Computed values

At the PBEsol level, Ti substituting for Sc (Ti(Sc)) in ScCu2Al in Fm-3m (1 in 8) shows a ΔE_sub of 0.3 eV.
At the r2SCAN level, the (100) face of CaFeO3 in Pnma (5.3 Å film) shows an ionization potential of 6.1 eV.
At the r²SCAN+rVV10+SOC level, As substituting for P (As(P)) in Sn3PO4F3 in R3 (1 in 4) shows a ΔE_sub of 3.9 eV.
According to r2SCAN, the (100) face of ScRhSi3 in Cmmm (5.9 Å film) has an average nearest-neighbor distance ⟨dNN⟩ of 2.422 Å, a slab thickness d between the centres of the outermost atoms of 4.081 Å and a minimum atomic pair distance r_min of 2.274 Å.
According to TM, the (0001) face of CaMg3 in P63/mmc (10.6 Å film) has a WF of 3.6 eV.
According to r2SCAN, Ga substituting for Fe (next to 8 Fe) in Fe3Al in Fm-3m (4.17% Ga) has a cell parameter a of 5.795 Å, a mean dopant–neighbour distance over the 8 closest atoms of 2.489 Å and a relative change in volume per atom of 0.342 %.
According to HSE06, the (100) face of InGa4As4Sb in Imm2 (6.2 Å film) has an E_vac − E_CBM of 4.5 eV.
At the PBEsol level, the (100) face of MgNiSi in P4/nmm (9.6 Å film) shows a surface energy γ of 1.4 J/m^2.